Calculated properties

Calculations on the etch step (*N)2Si(OH)2 + H2O(g) + NH3(g) → (*N)Si(OH)3 + *NH + NH3(g) (H2O breaking the Si-N back bond, with NH3 as the proton's relay; once the site has reacted with 1 H2O; the site also has a dative bond to *NH2) on β-Si₃N₄(0001) passivated by 6.0 NH₂ and 6.0 NH per nm² (cell area 1.50 nm²) with ωB97M-V//r²SCAN+rVV10 with a CCSD(T) cluster correction (remark: r2SCAN+rVV10 missed its lab check on barriers; a barrierless path may exist; a higher saddle may lie on the way; a lower path may exist; other bonds change too; the saddle covers only a later part of the step; the saddle covers only part of the step) yield a reverse activation energy from the adsorbed products of 3.74 eV.

Calculations on an O atom (bonded to 4 Zn at 1.93 to 2.07 Å) in amorphous In-Zn oxide (In:Zn = 1:5) (defect-free, quenched sample 5) with HSE06 on r²SCAN geometries (remark: such values missed their lab check; a learned potential made the glass) yield an electric quadrupole coupling constant C_Q of the O-17 nucleus of 2.70 MHz.

Calculations on As on O's site in monoclinic ZrO2 in P21/c (on the O site with 3 Zr neighbours at a mean 2.09 Å, net spin 1 μB at charge 0 and 0 μB at charge -1) with DD-r²SCAN (remark: it has rearranged away from the named sites; one charge is never the lowest (negative U); such values missed their lab check) yield a PL FWHM (0 K, electron capture, initial charge 0) of 0.50 eV.

With HSE06 on r²SCAN geometries, we obtain for an H atom (neighbours Ga at 1.56 Å (which has 3 O), In at 2.34 Å (4 O); nearest O at 2.69 and 2.75 Å; H at 2.15 Å) at an O vacancy holding two H (charge 0; as two H on metals; the missing O was bonded to 1 In and 2 Ga; nearest metals Ga at 2.0 Å, In at 2.1 Å, Ga at 2.5 Å, In at 3.0 Å and Ga at 3.4 Å) in amorphous 2:3:1 indium-gallium-zinc oxide (remark: such values missed their lab check, which had only other elements; a learned potential made the glass) a ²H NMR quadrupolar coupling parameter C_Q of 0.079 MHz and an electric-field-gradient (EFG) asymmetry η of 0.12.

With r2SCAN, we obtain for Cu substituting for Ti at the Σ5 (310)[001] symmetric tilt grain boundary in rock-salt TiN (substituting on the most open Ti site, one solute atom per 0.57 nm²) (remark: not checked against measurements) a bulk-to-segregation-site energy difference for the solute, substitutional in bulk TiN as reference (negative = exothermic segregation) of -0.92 eV.

Calculations on aqueous-phase scission of the aluminum–oxygen bond in Al(OH)F(H₂O)-OAl(OH)₂(H₂O) (a molecular model for Al₂O₃) by H₂O₂ (whose oxygen–oxygen bond stays intact) (3 additional explicit water molecules, 1 M etchant, pathway in which the metal first binds the incoming group) with B3LYP-D4/C-PCM (remark: this method missed its lab check; the metal has fewer neighbors than in many solids, so may react far more easily than its film; the metal may hold too few waters; ωB97M-V's barriers on metals are below measured ones; forms with a further bridge, which can be much lower, were left out) yield a free energy rise between the two structures that determine the ωB97M-V barrier (25 °C) of 43.3 kJ/mol.

With r2SCAN, we obtain for a defect pair of a zinc substitutional on gallium and an oxygen substitutional on arsenic in zinc-blende gallium arsenide (charge 0, C3v symmetry, atom: the defect's O, with 3 Ga as neighbours) an Einstein wavenumber ν̃_E in the stiffest direction with the remaining atoms held fixed of 381 1/cm, a middle principal Einstein frequency of the atom with the rest of the lattice held fixed of 380 1/cm and a single-atom vibrational frequency in the softest direction with all other atoms frozen of 254 1/cm.

With r²SCAN on HSE06 geometries, we obtain for a defect pair of a titanium substitutional on magnesium and a sodium substitutional on magnesium in B1 magnesium oxide (charge -1, spin 1, about C2v symmetry, nucleus: O with 6 Mg at 2.10 to 2.11 Å, 4.69 Å from the atom with the most spin, mean of 4 alike) a nuclear quadrupole coupling constant of ¹⁷O of 0.05 MHz and an atomic spin population (Voronoi partitioning) of 0.001 electrons.

With optB86b-vdW on r²SCAN geometries, we obtain for Sn migration by the vacancy mechanism in Ti2CN in I41/amd (an ordered alloy, on Ti's site, paired with a vacancy of Ti) (remark: the same calculation in r2SCAN missed its lab check) an Ea for diffusion at constant cv of 4.04 eV.

Calculations on solid Ta(C5H15N2Si)2Cl3 (C5H15N2Si has SMILES CN(C)[N-][Si](C)(C)C) (molecular crystal, space group P21/c, Z = 8 in the primitive cell) with rev-vdW-DF2 (remark: this method missed its lab check on differences between like compounds; this functional's sublimation energies depend on the pseudopotentials) yield a static-lattice sublimation energy of 139.5 kJ/mol, a molar enthalpy of sublimation at T = 298 K, taken as the electronic sublimation energy minus 2RT of 134.6 kJ/mol, a ΔE (crystal → unrelaxed gas-phase molecules) of 151.9 kJ/mol and an energy change on relaxing an isolated molecule from its crystal geometry of -12.4 kJ/mol.

Calculations on an O atom (bonded to 3 In and 1 Ga at 1.88 to 2.28 Å) in amorphous oxide of In and Ga in the atomic ratio 2:1 (pristine structure from quench run 4) with HSE06 on r²SCAN geometries (remark: such values missed their lab check; a learned potential made the glass) yield an electric quadrupole coupling constant C_Q of the O-17 nucleus of -2.77 MHz.

Calculations on an O atom (bonded to 1 In and 3 Zn; 3.52 Å from the defect) at an O vacancy (charge +2; the missing O was bonded to 1 In and 3 Zn; nearest metals Zn at 2.0 Å, Zn at 2.1 Å, Zn at 2.5 Å, In at 2.8 Å and In at 2.9 Å) in amorphous oxide of In and Zn in the atomic ratio 1:2 with HSE06 on r²SCAN geometries (remark: such values missed their lab check; a learned potential made the glass; includes a lasting rearrangement of the glass) yield an electric quadrupole coupling constant C_Q of the O-17 nucleus of -1.73 MHz.

With HSE06 on r²SCAN geometries, we obtain for a Ga atom (bonded to 4 O at 1.81 to 1.91 Å) in amorphous oxide of Ga and Zn in the atomic ratio 1:1 (pristine structure from quench run 7) (remark: such values missed their lab check; a learned potential made the glass) a ⁷¹Ga C_Q of 16.5 MHz.

Calculations on an O atom (bonded to 2 Ga and 1 Zn; 3.59 Å from the defect) at an O vacancy (charge 0; the missing O was bonded to 2 In, 1 Ga and 1 Zn; nearest metals In at 1.7 Å, Ga at 1.8 Å, Zn at 2.2 Å, In at 2.4 Å and In at 3.4 Å) in amorphous 3:2:1 indium-gallium-zinc oxide with LAK on r²SCAN geometries (remark: such values missed their lab check; a learned potential made the glass) yield an electric quadrupole coupling constant C_Q of the O-17 nucleus of 5.17 MHz.

With HSE06, we obtain for a defect pair of a titanium substitutional on silicon and a sulfur substitutional on carbon in 4H-silicon carbide in P6₃mc (4H polytype, charge +1, spin 1/2, on the quasi-cubic site of C and the quasi-cubic site of Si, about Cs symmetry, nucleus: Ti with 4 C at 1.97 to 2.40 Å, 1 S at 2.39 Å and 1 Si at 2.64 Å, part of the defect and with the most spin) (remark: transition-metal guests' couplings missed their lab check; not fully relaxed; much of the isotropic part may be the PAW potential's error; the orbital term is left out, and may be large) an isotropic part of the ⁴⁷Ti hyperfine tensor of 33.9 MHz.

Calculations on the protolysis transition state (Co(CH₂CHCH₂)(CO)₃ + (CH₃)₃CNH₂ → Co((CH₃)₃CNH)(CO)₃ + CH₃CHCH₂, gas phase) (on the singlet potential energy surface) with ωB97X-D3(BJ) yield a breaking Co–C bond length of 2.27 Å, a Mayer bond order of the scissile cobalt–carbon bond of 0.67, a breaking H–N bond length of 1.37 Å, a Mayer bond order of the scissile hydrogen–nitrogen bond of 0.36, a Co-N distance (forming bond) of 1.96 Å and a BO_Mayer(Co–N) of the forming bond of 0.65.